{"formula": "hydroxylated bixbyite Y2O3(111) substrate with 3.1 × 10¹⁴ bridging OH groups/cm²", "case": "surface Y atom (bonded to 5 O, and to S of the adsorbate; 1.5 Å below the adsorbate-free surface's top heavy atom; one of 3 alike) beside the adsorbed product of the step OH* + EtSH → SEt* + H2O, at a coverage of 0.52/nm²", "xc": "PBEsol ΔSCF on r2SCAN+rVV10 geometries", "remark": "its lab check passed, but had no case like this; its calibration, in a metal, may not carry over; the product may have lower forms; less sure for a transition metal in a compound", "core-level Y 3d5/2 binding energy (from the vacuum level of the adsorbate-free surface, calibrated to one measured line) [eV]": 160.06}